- PdCu₄ (P4₂/m), Cu and Pd on each other's sites, charge: 0: r²SCAN energy to exchange two nearby atoms -0.05 eV
- La₂Fe₂O₃S₂ (I4/mmm), Fe and La on each other's sites, charge: 0: r²SCAN energy to exchange two nearby atoms 3.28 eV
- MnAuSn (F-43m), Mn and Sn on each other's sites, charge: 0: r²SCAN energy to exchange two nearby atoms 1.61 eV
- trirutile NiSb₂O₆, Ni and Sb on each other's sites, charge: 0: r2SCAN+U energy to exchange two nearby atoms 2.45 eV
- Ca₁₃Al₁₄ (C2/m), Al and Ca on each other's sites, charge: 0: r²SCAN energy to exchange two nearby atoms 1.43 eV
- Pr₃UO₆Cl₃ (P6₃/m), Pr and U on each other's sites, charge: 0: r²SCAN energy to exchange two nearby atoms 4.07 eV
- PbSn₃Te₄ (Pm-3m), Pb and Sn on each other's sites, charge: 0: r2SCAN+rVV10 energy to exchange two nearby atoms -0.03 eV
- Sn(SeO₃)₂ (P2₁/c), O and Se on each other's sites, charge: 0: r²SCAN energy to exchange two nearby atoms 6.87 eV
- GaAl₂As₃ (Cc), Al and Ga on each other's sites, charge: 0: r²SCAN energy to exchange two nearby atoms -0.01 eV
- monoclinic Cu₂SiS₃ (Cc), Cu and Si on each other's sites, charge: 0: r²SCAN energy to exchange two nearby atoms 2.18 eV
- spinel ZnMn₂O₄, Mn and Zn on each other's sites, charge: 0: r2SCAN+U energy to exchange two nearby atoms 1.00 eV
- 3R-CuScO₂, Cu and Sc on each other's sites, charge: 0: r²SCAN (remark: ends as another defect, in which an exchanged atom lies far from the site that it was given) energy to exchange two nearby atoms 4.06 eV
- Ag2ZnSiS4 (Pc), Ag and Zn on each other's sites, charge: 0: r²SCAN energy to exchange two nearby atoms 0.52 eV
- ZrRhSn (P-62c), Rh and Sn on each other's sites, charge: 0: r²SCAN energy to exchange two nearby atoms 2.09 eV
- Sr₆GaN₅ (P6₃/mcm), Ga and Sr on each other's sites, charge: 0: r²SCAN (remark: ends as another defect, in which an exchanged atom lies far from the site that it was given) energy to exchange two nearby atoms 3.05 eV
- Sr₂Bi₂O₂Se₃ (C2/m), Bi and Sr on each other's sites, charge: 0: r²SCAN energy to exchange two nearby atoms 0.45 eV
- Ba₃Al₂N₄ (Pnna), Al and Ba on each other's sites, charge: 0: r²SCAN (remark: ends as another defect, in which an exchanged atom lies far from the site that it was given) energy to exchange two nearby atoms 4.52 eV
- CCTO (CaCu₃Ti₄O₁₂), Cu and Ti on each other's sites, charge: 0: r²SCAN energy to exchange two nearby atoms 1.24 eV
- B19 TiPd, Pd and Ti on each other's sites, charge: 0: r²SCAN energy to exchange two nearby atoms 1.00 eV
- KBa4Sb3O (I4/mcm), Ba and K on each other's sites, charge: 0: r2SCAN+rVV10 energy to exchange two nearby atoms 0.51 eV
- MgNi₂O₄ (I4₁/a), Mg and Ni on each other's sites, charge: 0: r2SCAN+U energy to exchange two nearby atoms 0.53 eV
- kilchoanite (Ca₃Si₂O₇), Ca and Si on each other's sites, charge: 0: r²SCAN energy to exchange two nearby atoms 4.07 eV
- β-K2SO4-type Ba₂SiO₄, Ba and Si on each other's sites, charge: 0: r²SCAN (remark: ends as another defect, in which an exchanged atom lies far from the site that it was given) energy to exchange two nearby atoms 12.17 eV
- ordered GeSe₀.₅S₀.₅ (R3m), S and Se on each other's sites, charge: 0: r2SCAN+rVV10 energy to exchange two nearby atoms -0.10 eV
- Cu₄TiS₄ (I-42m), Cu and Ti on each other's sites, charge: 0: r²SCAN energy to exchange two nearby atoms 2.06 eV
- Cu2Al2Te3Se (C2), Al and Cu on each other's sites, charge: 0: r2SCAN+rVV10 energy to exchange two nearby atoms 0.99 eV
- TiCu₂ (Cmcm), Cu and Ti on each other's sites, charge: 0: r²SCAN energy to exchange two nearby atoms 1.40 eV
- chalcopyrite AgAlTe₂, Ag and Al on each other's sites, charge: 0: r2SCAN+rVV10 energy to exchange two nearby atoms 1.33 eV
- Pt₃In₂ (P6₃/mmc), In and Pt on each other's sites, charge: 0: r²SCAN energy to exchange two nearby atoms 1.91 eV
- La₅Bi₃ (P6₃/mcm), Bi and La on each other's sites, charge: 0: r2SCAN+rVV10 (remark: ends as another defect, in which an exchanged atom lies far from the site that it was given) energy to exchange two nearby atoms 3.08 eV
- Sr2NiMoO6 (I4/m), Mo and Ni on each other's sites, charge: 0: r2SCAN+U energy to exchange two nearby atoms 2.66 eV
- Y₁₀NiAl₃ (P6₃/mmc), Al and Y on each other's sites, charge: 0: r²SCAN energy to exchange two nearby atoms 0.87 eV